DFT results

Q: What does DD-r2SCANH with spin-orbit coupling give for AgVCl6 (space group R-3, #148)?
A: The calculated energy band gap is 1.0 eV.

Q: What does DFT-HSE06 give for KLaPd2O4 (space group P4/mmm)?
A: The calculated energy band gap is 0.9 eV.